DFT results

According to hybrid DFT (HSE06), the (110) facet of Fe$_{2}$HfF$_{8}$ (iron hafnium fluoride) [I-42m, tetragonal] (3.5 Å film) (remark: doubtful: the run may have ended in a false, metastable or unconverged electronic or spin state) has an IP of 7.57 eV.
At the SevenNet-0 (machine-learned potential) level, a neutral magnesium antisite on the hafnium site (Mg$_\text{Hf}$) in MgHfO$_{3}$ (magnesium hafnium oxide) [R-3, rhombohedral] (70-atom cell, from the pure elements) shows a ΔE$_{f}$ of 5.41 eV.